{"compound": "2Cl_S (adjacent sites, opposite S planes) in freestanding 1L 2H-MoS2", "method": "r²SCAN+rVV10", "remark": "not checked against measurements", "binding energy (positive if they attract) (between neutral defects) [eV]": 0.24}
{"compound": "amorphous-phase InGaZnO4", "system": "O atom (bonded to 1 In, 1 Ga and 2 Zn; to 1 In, 1 Ga and 1 Zn without the defect; 2.52 Å from the defect) at an O vacancy holding one H (charge +1; as H on metal; the missing O was bonded to 3 In and 1 Zn; nearest metals Zn at 2.1 Å, In at 2.1 Å, In at 2.6 Å, In at 2.8 Å and Ga at 3.0 Å)", "method": "HSE06 on r²SCAN geometries", "remark": "such values missed their lab check; a learned potential made the glass; the structure isn't a minimum in HSE06", "quadrupole coupling C_Q of ¹⁷O [MHz]": 2.94}
{"compound": "α-quartz SiO2", "space_group": "P3221", "system": "As migration by the interstitial mechanism, path: the lowest for long-range travel along one line, charge -1", "method": "HSE06", "remark": "a rival form or path lies close; depends on the cell's size; not checked against measurements", "migration volume (positive if pressure raises the barrier) [Å³]": 1.7, "slope of the migration barrier with tensile biaxial strain in the (001) plane [meV/%]": -45, "slope of the migration barrier with tensile strain under uniaxial stress along [100] (minimum over orientations) [meV/%]": -115, "slope of the migration barrier with tensile strain under uniaxial stress along [100] (maximum over orientations) [meV/%]": 27}
{"compound": "decomposition SiH2F* → SiHF* + H* over Ni-terminated δ-Ni2Si(100), indexed with b < a < c", "method": "r²SCAN+rVV10//rev-vdW-DF2", "remark": "not checked against measurements", "reaction energy (each species adsorbed separately) [eV]": 0.41}
{"compound": "HBr-covered AlN(10-10) (6.5 HBr/nm², initially bare)", "system": "0.93 nm² slab cell", "method": "r²SCAN+rVV10", "remark": "from a provisional projection", "mean H-N ICOHP (added H bonded to 1 N) [eV]": -8.44, "mean H-N bond order ICOBI (added H bonded to 1 N)": 0.80}
{"compound": "amorphous In-Ga-Zn oxide (In:Ga:Zn = 10:1:1)", "system": "O atom (bonded to 4 In; 3.58 Å from the defect) at interstitial H (charge +1; as a hydroxyl; nearest metals In at 2.6 Å, In at 2.7 Å, In at 2.7 Å, Ga at 2.9 Å and In at 3.0 Å)", "method": "LAK on r²SCAN geometries", "remark": "such values missed their lab check; a learned potential made the glass", "quadrupole coupling C_Q of ¹⁷O [MHz]": -2.46}
{"compound": "P21/c monoclinic phase of HfO2 with Dy dopants at 12.5% of cation sites and charge-neutralizing O vacancies at 3.12% of sites", "system": "zero stress, one Hf28Dy4O62 special quasirandom structure (SQS)", "method": "r²SCAN+rVV10", "remark": "not checked against measurements", "Hill bulk modulus [GPa]": 191, "Hill shear modulus [GPa]": 93}
{"compound": "elementary step CH3C(CH)CH3* + * → CH3C(C)CH3* + H* on Ru(0001)", "method": "rev-vdW-DF2", "remark": "this method missed its lab check", "activation barrier from the adsorbed reactant [eV]": 0.11}
{"compound": "bare Mo(110) surface", "system": "C atom (bonded to H and 2 C, and to Mo of the surface) of intact adsorbed (benzene)(1,3-cyclohexadiene)ruthenium, surface coverage 0.89 nm⁻²", "method": "RPBE ΔSCF on r²SCAN+rVV10 geometries", "remark": "its lab check passed, but had no case like this; partly dissociated, with a bond stretched by over 18%", "core-level C 1s binding energy (from the Fermi level, calibrated to one measured line) [eV]": 283.66}
{"compound": "C at the coincidence interface of Mo(110) with Ru(0001)", "system": "one solute atom per 1.05 nm², matched at 15:16 surface cells, rotated by 24.7°, Ru strained by 3% and 0.9%", "method": "r2SCAN", "remark": "not checked against measurements; an idealized interface, with no sites tried inside the Ru", "segregation energy from an interstitial site in bulk Mo (negative if bound) (most stable site) [eV]": -1.24}
{"compound": "O3W", "space_group": "P2_1/c, No. 14", "system": "carbon at the tungsten position, each chemical potential set to the energy per atom of the pure element", "method": "r²SCAN with HSE06 band edges", "remark": "not checked against measurements", "formation energy with Fermi level in mid gap [eV]": 7.66, "most stable charge with Fermi level in mid gap [e]": 2}
{"compound": "gas-phase dissociative electron attachment e⁻ + YMe2(OH) → YMe2 + OH⁻", "method": "ωB97M-V//ωB97X-D3(BJ)", "remark": "not checked against measurements", "thermochemical threshold energy at 0 K [eV]": 3.80}